Q: What does RPBE//rev-vdW-DF2 give for the reaction Rh(CH2CHCH2)2* → Rh(CH2CHCH2)(CH2CHCH)* + H* on Si-terminated MnP-type RhSi(011) (axes b < a < c)?
A: The barrier height from the adsorbed reactant to the transition state is 0.90 eV.

Q: What does scalar-relativistic LDA give for a two-atom system of uncharged Si and In in free space (lowest electronic state found, relative to the separate atoms) (remark: not checked against measurements)?
A: The interaction energy at a separation of 1.2 Å is 43.92 eV, the interaction energy at a separation of 1.3 Å is 28.77 eV, the interaction energy at a separation of 1.4 Å is 18.74 eV, the interaction energy at a separation of 1.5 Å is 11.91 eV, the interaction energy at a separation of 1.6 Å is 7.177 eV and the interaction energy at a separation of 1.8 Å is 1.635 eV.

Q: What does r2SCAN-D4//ωB97X-D3(BJ) give for the gas-phase ion-pair formation e⁻ + Mo(NtBu)2Me → Mo(NtBu)2⁺ + CH3⁻ + e⁻ (remark: not checked against measurements)?
A: The thermodynamic threshold (T = 0 K) is 9.07 eV.

Task: estimate the r2SCAN+rVV10 result for an N atom (in C8H21HfN2O; bonded to 2 C and Hf) of the adsorbed product of the step O-Hf(NEt2)3* + H2O → O-Hf(NEt2)2(OH)* + HNEt2 (earlier: Hf(NEt2)4 binds at O-H and loses NEt2 as HNEt2) on hydroxylated monoclinic HfO2(-111) surface (2.3 terminal OH/nm², 2.3 bridging OH/nm²) (coverage 0.76 per nm²) (remark: the product may have lower forms).
Answer: smallest bonded N–C distance 1.45 angstrom, distance from N to its farthest bonded C neighbor 1.46 angstrom, bond length d(N-Hf) 2.05 angstrom and z − z(top heavy atom of the adsorbate-free surface) 2.8 angstrom

Task: estimate the harmonic transition-state theory on optB88-vdW//rev-vdW-DF2 result for the dissociation of adsorbed Cu(C2H5) into adsorbed Cu(C2H4) and H on Cu(111) (remark: the same calculation in rev-vdW-DF2 missed its lab check on barriers; the barrier may be too low, as DFT didn't follow the whole path).
Answer: base-10 logarithm of the forward reaction rate constant in s⁻¹ at 200 °C 4.4, base-10 logarithm of the forward reaction rate constant in s⁻¹ at 300 °C 5.8, base-10 logarithm of the forward reaction rate constant in s⁻¹ at 400 °C 6.8 and log10 of the site-normalized backward rate constant in s⁻¹ at unit coverages, 300 °C 4.3

Task: estimate the harmonic transition-state theory on rev-vdW-DF2 result for CH3C(CH2)(CH3)N(a) → CH3C(CH3)N(a) + CH2(a) on the molybdenum (111) surface (remark: this method missed its lab check on barriers).
Answer: base-10 logarithm of the forward reaction rate constant in s⁻¹ at 200 °C 5.7, base-10 logarithm of the forward reaction rate constant in s⁻¹ at 300 °C 7.0, base-10 logarithm of the forward reaction rate constant in s⁻¹ at 400 °C 7.9 and log10 of the site-normalized backward rate constant in s⁻¹ at unit coverages, 300 °C 4.4

Task: estimate the HSE06 on r2SCAN geometries result for a Ga atom (bonded to 4 O at 1.83 to 1.85 Å) in amorphous InGaZnO4 with a low mass density of 5.24 g cm⁻³ (defect-free, quenched sample 3) (remark: such values missed their lab check; a learned potential made the glass).
Answer: ⁷¹Ga C_Q -12.0 MHz

Q: What does r²SCAN give for diffusion of the interstitial O along the coincidence interface of Al3Sc(111) with Ti-terminated TiN(111) (matched at 1:4 surface cells, rotated by 0°, TiN strained by -3.4% and -3.4%) (remark: this method missed its lab check; an idealized interface)?
A: The point-defect segregation energy from bulk Al3Sc (negative if exothermic) is -0.52 eV.

Task: estimate the binary-encounter-Bethe (BEB) theory on Hartree-Fock orbitals with an ωB97M-V threshold result for gaseous HfPh(OMe)3 (name: trimethoxo(phenyl)hafnium) (remark: not checked against measurements; Hartree-Fock's electronic state may differ from DFT's).
Answer: maximum total ionisation cross section by electron impact 29.3 Å² and electron energy at the peak of the ionisation cross section 79 eV

Task: estimate the HSE06-D3(BJ)//r2SCAN+rVV10 result for the etch step (*N)3SiF + HF(g) + NH3(g) → (*N)2SiF2 + *NH + NH3(g) (HF breaking the Si-N back bond, with NH3 as the proton's relay) on a-Si3N4 (4.3 F nm⁻², 4.3 NH nm⁻²) (at the Si that starts bonded to F at 1.58, N at 1.73, N at 1.77 and N at 1.80 Å, whose 1.80 Å bond breaks, 1.16 nm² cell) (remark: its edge-sharing tetrahedra may be unusually reactive; one patch of a glass that a learned potential made; one site of one small amorphous model; the surface is metastable, as it has a lower form).
Answer: calculated band gap Eg of the thin slab after reaction (surface states included, any gas-phase product removed) 5.04 eV, slab HOMO energy vs. vacuum after reaction, with any gas-phase product removed -6.97 eV and lowest unoccupied eigenvalue of the reacted slab, referenced to the vacuum level, with no gas-phase products present -1.93 eV

Q: What does r2SCAN+rVV10 give for perovskite BaTiO3 with 1 N for O and 1 F for O in 8 formula units (lowest arrangement found, stress-free, space group Cm, pseudocubic axes a ≤ b ≤ c) (remark: not checked against measurements; includes local shifts around the defects)?
A: The site-averaged Ti polar displacement δa is 0.060 angstrom, the average polar displacement of Ti along b is 0.060 angstrom and the average Ti polar off-centering along c is 0.126 angstrom.

Task: estimate the rev-vdW-DF2 result for solid Si2H6S (SMILES [SiH3]S[SiH3]) (molecular crystal, space group Pbcn, 8 formula units per primitive cell) (remark: this method missed its lab check on differences between like compounds; this functional's sublimation energies depend on the pseudopotentials).
Answer: electronic sublimation energy (no vibrational corrections) 57.7 kJ/mol, enthalpy of sublimation at 298 K 52.1 kJ/mol, static sublimation energy without molecular relaxation 59.5 kJ/mol and conformational energy change from the in-crystal to the relaxed gas-phase geometry -1.8 kJ/mol

Task: estimate the PBEsol on rescaled r2SCAN geometries result for an additional O atom in a-W2N (in one cell, at the highest saddle of the easiest endless path, with nearby atoms W 1.92, W 1.94, W 2.19, W 2.23 Å away, without zero-point energy) (remark: not checked against measurements; a cell of the glass isn't fully settled; for H in metallic glasses such barriers are mostly above the measured ones; a learned potential made the glass).
Answer: activation energy for permeation per atom relative to triplet O2 gas -0.07 eV and activation barrier for diffusion 3.45 eV

Q: What does rev-vdW-DF2 give for the transition state for diffusion of O into the Si-terminated tetragonal MoSi2(112) surface (1.2 O atoms/nm², between its most stable site up to 2.15 Å deep and that 2.15 to 4.3 Å deep)?
A: The smaller of the two oxygen normal-mode frequencies transverse to the reaction path with the host immobilized is 412 cm^-1 and the higher of the two O vibrational frequencies perpendicular to the path (host atoms fixed) is 578 cm^-1.

Task: estimate the ωB97M(2)//PBE0-D3(BJ) result for the gas-phase reaction TaF4(NEt2) → TaHF4 + EtN=CHMe (remark: not checked against measurements).
Answer: ΔH_rxn at 298 K 204.4 kJ/mol

Task: estimate the harmonic transition-state theory on optB88-vdW//rev-vdW-DF2 result for the surface reaction CO2_ads → CO_ads + O_ads on NiSi(010) terminated by both Ni and Si atoms (axis convention b < a < c) (remark: the same calculation in rev-vdW-DF2 missed its lab check on barriers).
Answer: base-10 logarithm of the forward reaction rate constant in s⁻¹ at 200 °C 8.3, base-10 logarithm of the forward reaction rate constant in s⁻¹ at 300 °C 9.2, base-10 logarithm of the forward reaction rate constant in s⁻¹ at 400 °C 9.9, log10 of the site-normalized backward rate constant in s⁻¹ at unit coverages, 300 °C 1.9 and base-10 logarithm of the reactive sticking coefficient at 300 °C 0.0

Q: What does ωB97M-V/SMD//B3LYP-D4 give for the aqueous Si–O cleavage reaction between F⁻ and SiF3-OGe(OH)3 (a molecular model of the oxide of SiGe) (3 further explicit waters, etchant at 1 mol/L, associative path) (remark: this method missed its lab check)?
A: The ΔG of the reactant complex vs. separated reactants (25 °C) is 13.6 kJ/mol, the free energy of intermediate 1 (adduct) at 25 °C with respect to the separated reactants is -41.8 kJ/mol, the Gibbs free energy of TS2 (Si–O bond formation) relative to the separated reactants at 25 °C is -22.4 kJ/mol, the second-intermediate free energy referenced to the free reactants (adduct, 25 °C) is -30.8 kJ/mol, the TS3 Gibbs energy vs. free reactants (3 H transfers, 25 °C) is -1.4 kJ/mol and the Gibbs free energy change for forming the third intermediate (adduct) from the isolated reactants at 25 °C is -14.4 kJ/mol.

Task: estimate the r2SCAN+rVV10 result for the etch step (*Ge)SiH3 → *GeH + SiH2(g) (SiH2 leaving; once the site has reacted with 2 H2) on (2×1)-reconstructed Si0.5Ge0.5(100) surface with each dimer atom terminated by one hydrogen atom (at the Si that starts bonded to H at 1.48, H at 1.48, H at 1.49 and Ge at 2.39 Å, whose 1.48 Å bond breaks, whose 2.39 Å bond breaks, 1.22 nm² cell) (remark: may include the relief of strain in an etched pit; one random arrangement of the alloy).
Answer: new Ge-H bond length in the product 1.53 angstrom

Task: estimate the ωB97M-V//PBE0-D3(BJ) result for the gas-phase reaction AlMe2(acac) → AlMe(acac) + Me (acac: acetylacetonato) (remark: not checked against measurements).
Answer: bond-breaking enthalpy at 298 K 381.8 kJ/mol, Gibbs free energy change of the reaction at 298 K and 1 bar 334 kJ/mol, Gibbs free energy change of the reaction at 500 K and 1 bar 300 kJ/mol and Gibbs free energy change of the reaction at 700 K and 1 bar 267 kJ/mol

Task: estimate the ωB97X-D3(BJ) result for gaseous SiH3(NH2) (name: aminosilane).
Answer: E_ZPE 1.379 eV, minimum harmonic frequency ω_min 176 cm^-1 and highest vibrational frequency in the harmonic approximation 3701 cm^-1

Q: What does scalar-relativistic CCSD(T) give for a two-atom system of uncharged Na and Pt in free space (lowest electronic state found, head-on collision, by centre-of-mass energy) (remark: not checked against measurements; less sure, as one determinant describes the pair poorly)?
A: The minimum internuclear distance at a collision energy of 300 eV is 0.765 angstrom.

Task: estimate the transition-state theory on optB88-vdW//r2SCAN+rVV10 result for the reaction C5H7O2* + H* → Hacac at a full inhibitor layer of acetylacetone (enol) (bound by Hacac + OH* → C5H7O2* + H2O; 2.0 per nm²) on amorphous TiO2 with 4.1 OH per nm² (1.46 nm² cell) (remark: r2SCAN+rVV10 missed its lab check on layers' densities and losses; a higher saddle may lie on the way; one patch of a glass that a learned potential made; the loss may only thin the layer).
Answer: log10(r_net / s⁻¹) per site at 150 °C, competing reactions neglected -1.7, log10(r_net / s⁻¹) per site at 250 °C, competing reactions neglected 2.1, log10(r_net / s⁻¹) per site at 350 °C, competing reactions neglected 4.7 and log10(r_net / s⁻¹) per site at 450 °C, competing reactions neglected 6.6

Task: estimate the B2GP-PLYP-D3(BJ)//ωB97X-D3(BJ) result for the electron-impact fragmentation of AuCl(PH3) gas into the anion AuCl⁻ and the cation PH3⁺ (remark: not checked against measurements).
Answer: thermodynamic threshold (T = 0 K) 10.08 eV

Task: estimate the rev-vdW-DF2 on r2SCAN+rVV10 geometries result for the reaction B-N + H2 → B-H + H-N of one molecule with one B-N bond in amorphous sp²-bonded BN (at one 1.51 Å bond picked for a low transition state and for a low product, with the attacked B bonded to 3 N, and the leaving N to 3 B at angles of 105° and 135° to the bond) (remark: the same calculation in r2SCAN+rVV10 missed its lab check on reaction energies; the glass is a bond-switching model).
Answer: reaction energy relative to the gas-phase molecule and the pristine glass (negative = exothermic) -2.36 eV